1. a-In-Zn-O (cation ratio In:Zn = 1:1), O atom (bonded to 3 In and 1 Zn at 2.01 to 2.27 Å), quenched sample no. 1, free of defects: HSE06 on r2SCAN geometries (remark: such values missed their lab check; a learned potential made the glass) quadrupole coupling C_Q of ¹⁷O 0.92 MHz
2. amorphous In-Ga-Zn oxide (In:Ga:Zn = 1:2:1), O atom (bonded to 2 In and 2 Ga; 2.57 Å from the defect) at an O vacancy (charge 0; the missing O was bonded to 3 In and 1 Ga; nearest metals In at 1.3 Å, Ga at 2.0 Å, In at 2.4 Å, In at 2.5 Å and Zn at 3.1 Å): HSE06 on r2SCAN geometries (remark: such values missed their lab check; a learned potential made the glass) quadrupole coupling C_Q of ¹⁷O 2.06 MHz